Simulation summary

| Formula | Case | Method | Remark | Tungsten 4f7/2 electron binding energy below the Fermi level after calibration against a single experimental peak [eV] | E_B(W 4f7/2) − E_B(substrate W 4f7/2) [eV] |
|---|---|---|---|---|---|
| bare W(110) | surface W atom (bonded to 10 W, and to Cl of the adsorbate; level with the adsorbate-free surface's top heavy atom; one of 2 alike) beside reacted HCl (split into Cl (on W) and H (on W)), coverage 0.88 per nm² | RPBE ΔSCF on r2SCAN+rVV10 geometries | its lab check passed, but had no case like this; other products may be lower | 31.24 | -0.15 |